Simulation summary

Os on Ga's site in wurtzite GaN (space group P63mc) (charge 0, spin 1/2, about Cs symmetry) was studied in r2SCAN on HSE06 geometries, where its sum of Ga atomic spin populations equals 0.11 electrons, its sum of N atomic spin populations equals 0.29 electrons and its sum of Os atomic spin populations equals 0.60 electrons. Within DD-PBE0 on HSE06 geometries, the Mg$_{\mathrm{Ga}}$–Zn$_{\mathrm{Ga}}$ complex in β-gallium sesquioxide (charge 0, spin 1, on the Ga site with 4 O at a mean 1.84 Å and the Ga site with 6 O at a mean 2.00 Å, about C1 symmetry) (remark: the ground state is unsure) is found to have a sum of Ga atomic spin populations of -0.04 electrons, a sum of Mg atomic spin populations of 0.00 electrons, a sum of O atomic spin populations of 2.03 electrons and a sum of Zn atomic spin populations of 0.01 electrons.